| formula | space group | case | method | remark | result |
|---|---|---|---|---|---|
| Ni3In2Se2 shandite | - | - | DFT (PBEsol) | - | density of states within about 0.2 eV of the Fermi level 0.534 states/eV per atom |
| TlGa2 | I4/mmm | - | DFT (LDA) | - | density of states within about 0.2 eV of the Fermi level 0.414 states/eV per atom; mean Fermi velocity 12.22 10⁵ m/s |
| VPt | Pm-3m | - | DFT (r2SCAN) | - | density of states within about 0.2 eV of the Fermi level 1.246 states/eV per atom; mean Fermi velocity 3.158 10⁵ m/s; spin polarisation near the Fermi level 48.28 %; largest spin moment on one atom 2.133 μB |
| SnCd2S2Se | I4mm | -0.75% biaxial strain in the (110) plane | SCAN+rVV10 | - | density of states within about 0.2 eV of the Fermi level 0.114 states/eV per atom |
| Cr7Ge | Pm-3 | +1% biaxial strain in the (111) plane | r2SCAN+SOC | - | density of states within about 0.2 eV of the Fermi level 0.764 states/eV per atom |
| Ti2V2CN3 | Cmmm | +3.6% uniaxial strain along [001] | DFT (PBEsol) | - | density of states within about 0.2 eV of the Fermi level 0.504 states/eV per atom; energy relative to the unstrained cell 15.76 meV/atom; uniaxial stress, positive in tension 15.62 GPa |
| NiZn2Cu4 | R3m | on the lattice of NiAg2Cu4 | DFT (LDA) | - | density of states within about 0.2 eV of the Fermi level 0.465 states/eV per atom |
| MoNi5 | Cmmm | - | DFT (r2SCAN) | - | density of states within about 0.2 eV of the Fermi level 0.854 states/eV per atom |
| MgPtGa | P63/mmc | - | DFT (PBEsol) | - | density of states within about 0.2 eV of the Fermi level 0.304 states/eV per atom; energy relative to the I4mm structure -64.43 meV/atom |
| Ru5Mn3 | I4/mmm | - | DFT (PBEsol) | not the ground state | density of states within about 0.2 eV of the Fermi level 1.142 states/eV per atom; spin polarisation near the Fermi level 6.34 %; largest spin moment on one atom 2.077 μB |
| Ga3BN2P2 | Pm | - | DFT (PBEsol) | - | density of states within about 0.2 eV of the Fermi level 0.183 states/eV per atom |
| Cr2Mn3Al | P4/mmm | -0.75% biaxial strain in the (100) plane | DFT (PBEsol) | - | density of states within about 0.2 eV of the Fermi level 0.693 states/eV per atom; energy relative to the unstrained cell 2.024 meV/atom; mean in-plane stress, positive in tension -3.775 GPa |
| CaScSn6 | P4/mmm | - | DFT (PBEsol) | - | density of states within about 0.2 eV of the Fermi level 0.432 states/eV per atom |
| Sc2FeAl4Si2 | I4/mmm | - | DFT (PBEsol) | - | density of states within about 0.2 eV of the Fermi level 0.450 states/eV per atom; shear modulus (Hill average) 62.76 GPa; Young's modulus (Hill average) 157.3 GPa; elastic constant C11 184.7 GPa; elastic constant C12 63.96 GPa; elastic constant C13 62.03 GPa |
| Mn2CuGa | P4/mmm | - | DFT (r2SCAN) | - | density of states within about 0.2 eV of the Fermi level 0.471 states/eV per atom; mean Fermi velocity 5.470 10⁵ m/s; spin polarisation near the Fermi level -21.53 %; largest spin moment on one atom 3.686 μB |
| NiCuAl | Imma | at 3 GPa | r2SCAN-L | - | density of states within about 0.2 eV of the Fermi level 0.503 states/eV per atom |
| CaTiSe3 | Pm-3m | - | hybrid DFT (HSE06) | - | density of states within about 0.2 eV of the Fermi level 0.172 states/eV per atom |
| Co2N | P-31m | - | DFT (PBEsol) | - | density of states within about 0.2 eV of the Fermi level 0.995 states/eV per atom |
| Pt5ZnP | P4/mmm | at 5 GPa | DFT (PBEsol) | - | density of states within about 0.2 eV of the Fermi level 0.440 states/eV per atom |
| NiAg5In4 | C2/m | - | r2SCAN+SOC | - | density of states within about 0.2 eV of the Fermi level 0.411 states/eV per atom |
| MnP-type IrSi | Pnma | +1% biaxial strain in the (001) plane | SCAN | - | density of states within about 0.2 eV of the Fermi level 0.433 states/eV per atom |
| RuNi2Al3 | P-3m1 | +0.75% biaxial strain in the (11-20) plane | HSEsol | - | density of states within about 0.2 eV of the Fermi level 0.344 states/eV per atom; energy relative to the unstrained cell 1.495 meV/atom; mean in-plane stress, positive in tension 2.522 GPa |
| Ru3RhCo6 | P3m1 | +3% uniaxial strain along [1-100] | HSEsol | doubtful | density of states within about 0.2 eV of the Fermi level 0.460 states/eV per atom |
| Ag3BiTe4 | C2/m | - | DFT (r2SCAN) | - | density of states within about 0.2 eV of the Fermi level 0.367 states/eV per atom |
| YCuSi | P4/nmm | - | AM05+U+SOC | - | density of states within about 0.2 eV of the Fermi level 0.387 states/eV per atom |
| GaAlNBi | Pmn21 | on the lattice of GaAlNSb | r2SCAN+D3(BJ) | - | density of states within about 0.2 eV of the Fermi level 0.304 states/eV per atom |
| Mg2Pt4B | Cmmm | -2% biaxial strain in the (001) plane | HSE03 | doubtful: differences from other cells or methods may come from unequal k-meshes, smearings or other settings | density of states within about 0.2 eV of the Fermi level 0.230 states/eV per atom |
| Sc2Zr3Co2 | C2/m | - | N12 | - | density of states within about 0.2 eV of the Fermi level 1.234 states/eV per atom |
| quaternary Heusler MnRhCoSn | - | - | DFT (LDA) | - | density of states within about 0.2 eV of the Fermi level 0.341 states/eV per atom; mean Fermi velocity 5.352 10⁵ m/s; spin polarisation near the Fermi level 59.11 %; largest spin moment on one atom 3.324 μB |
| Pd3Ge4 | C2/m | - | mTASK | - | density of states within about 0.2 eV of the Fermi level 0.295 states/eV per atom |
| Ta5VCr2 | I4/mmm | +4.5% biaxial strain in the (110) plane, other dimensions held | hybrid DFT (HSE06) | doubtful: the average over energy may be far from the value at the Fermi level itself, and can even change the other way | density of states within about 0.2 eV of the Fermi level 0.908 states/eV per atom |
| α-ThSi2-type LaSi2 | - | - | HISS | - | density of states within about 0.2 eV of the Fermi level 0.420 states/eV per atom |